First-principles data

Task: estimate the r²SCAN+D3(BJ)+SOC result for Na substituting for Au in β-Ti3Au [Pm-3n] (1 in 8).
Answer: density of electronic states g(E) within roughly 0.4 eV on either side of the Fermi level 1.012 states/eV per atom

Task: estimate the optB86b-vdW result for Ca8BiSb5 [I-4].
Answer: density of electronic states g(E) within roughly 0.4 eV on either side of the Fermi level 0.622 states/eV per atom

Task: estimate the LDA result for HfZrI4Cl2 [C2] (remark: doubtful).
Answer: density of electronic states g(E) within roughly 0.4 eV on either side of the Fermi level 0.572 states/eV per atom

Task: estimate the mBEEF result for ScRuNiZn [F-43m].
Answer: density of electronic states g(E) within roughly 0.4 eV on either side of the Fermi level 0.614 states/eV per atom

Task: estimate the r2SCAN result for Sc4IrCuAuIn [P2/m].
Answer: density of electronic states g(E) within roughly 0.4 eV on either side of the Fermi level 0.575 states/eV per atom and ΔH_mix relative to Sc4IrCu2In (R-3m) and Sc4IrAu2In (R-3m) 0.610 meV/atom

Task: estimate the HISS result for TiNb2WC2 [Pm].
Answer: density of electronic states g(E) within roughly 0.4 eV on either side of the Fermi level 0.275 states/eV per atom

Q: What does MGGAC give for neutral Mo_Nb (next to 6 Se) in NbMoSSe3 [Pmm2] (24 atoms/cell)?
A: The density of electronic states g(E) within roughly 0.4 eV on either side of the Fermi level is 0.399 states/eV per atom.

Q: What does optB88-vdW give for SrMgAgAuZn [C2]?
A: The density of electronic states g(E) within roughly 0.4 eV on either side of the Fermi level is 0.463 states/eV per atom.

Task: estimate the r²SCAN+SOC result for PtAu7 [Fm-3m].
Answer: density of electronic states g(E) within roughly 0.4 eV on either side of the Fermi level 0.287 states/eV per atom

Q: What does HSE06 give for neutral Sr_i in Sr2In2Al [C2/m] (30 atoms/cell)?
A: The density of electronic states g(E) within roughly 0.4 eV on either side of the Fermi level is 0.310 states/eV per atom.

Task: estimate the HSE06 result for Zr substituting for Sb in famatinite Cu3SbS4 [I-42m] (1 in 4).
Answer: density of electronic states g(E) within roughly 0.4 eV on either side of the Fermi level 0.283 states/eV per atom

Task: estimate the r2SCAN result for Mn substituting for Cr in YCr2O6 [P-31m] (1 in 6).
Answer: density of electronic states g(E) within roughly 0.4 eV on either side of the Fermi level 0.387 states/eV per atom, spin polarization near the Fermi level 100 %, M_tot per cell 10 μB and maximum atom-resolved spin moment 2.576 μB

Q: What does PBEsol give for S_As (site 4 of 4) in In6AlP3As4 [Cm] (1 out of 12)?
A: The density of electronic states g(E) within roughly 0.4 eV on either side of the Fermi level is 0.408 states/eV per atom.

Task: estimate the HSE06 result for ZnCrNiO4 [Imma].
Answer: density of electronic states g(E) within roughly 0.4 eV on either side of the Fermi level 0.012 states/eV per atom and maximum atom-resolved spin moment 2.554 μB

Q: What does vdW-DF give for Ir2RhPt12 [I4/m]?
A: The density of electronic states g(E) within roughly 0.4 eV on either side of the Fermi level is 1.493 states/eV per atom.

Q: What does HISS give for Sn_In in Y3Rh3In2 [P63/mcm] (1 out of 8)?
A: The density of electronic states g(E) within roughly 0.4 eV on either side of the Fermi level is 0.460 states/eV per atom.